DFT results

r2SCAN meta-GGA predicts that orthorhombic BeB2N2 (Pnnm, No. 58) has a shear modulus of 141.2 GPa and a Young's modulus (Y) of 355 GPa.

PBEsol+DMFT at 600 K with a fixed double counting, paramagnetic gives tetragonal Fe5Si3 (I4/mcm, No. 140) (double counting: fixed, bands: pbesol, kelvin: 600) a band gap of the paramagnetic state from DMFT of 0.0 eV, a DMFT quasiparticle mass enhancement m*/mb of 2.21, a Sommerfeld parameter γ per f.u. in dynamical mean-field theory (DMFT) of 64.8 mJ/(mol K²), a largest long-lived local moment along one axis in paramagnetic DMFT of 0.99 μ_B and a max. local √⟨m_z²⟩ (DMFT) of 1.93 μ_B. Measurements on Fe5Si3 (P63/mcm) find a band gap of 0 eV (metallic, no gap).

r2SCAN meta-GGA predicts that orthorhombic Zr3FeC (Cmcm, No. 63) has a volume of 17 Å³/atom.

r2SCAN meta-GGA gives rhombohedral CaY2Ag2O5 (R-3m, No. 166) a formation energy per atom of -2.4 eV/atom.